DFT results

interstitial Ga near the a-Al2O3/a-InGaZn4O7 interface, 4.7 Å into the amorphous Al2O3 from interface 1, bonded to 5 O at charge +3, bonded to 1 Al + 2 O at charge +1 by r²SCAN (remark: one site in one model; shallow levels aren't counted) => charge state stable throughout the band gap of amorphous InGaZn4O7 3 e